{"compound": "NbFe6Sn6", "space_group": "No. 191", "method": "SevenNet-0 (machine-learned potential)", "single-crystal elastic constant C44 [GPa]": 0.48, "VRH Poisson's ratio": 0.439}
{"compound": "Sn", "space_group": "P63/mmc", "method": "PBEsol", "single-crystal elastic constant C44 [GPa]": 19.12, "VRH Poisson's ratio": 0.276, "HV (empirical estimate) [GPa]": 3.359, "speed of sound (longitudinal, polycrystalline) [km s⁻¹]": 3.566, "vt (polycrystal) [km s⁻¹]": 1.983, "elastic-constant Debye temperature TD [K]": 201.3, "experiment": "Sn (I41/amd): Poisson's ratio = 0.33 (293 K, annealed), longitudinal speed of sound = 3380 m/s (293 K), transverse speed of sound = 1594 m/s (293 K); Sn (body-centred tetragonal, I41/amd): Vickers hardness = 5.2 kgf/mm²; Sn (phase not stated): Debye temperature = 200 K (metallic tin)"}